DFT results

- ordered Co₃Al₂.₅Ga₁.₅ (No. 6), Pm order with 50% unlike pairs: HSE06 (remark: doubtful: it includes the strain energy of another functional's geometry) E_f -0.20 eV atom⁻¹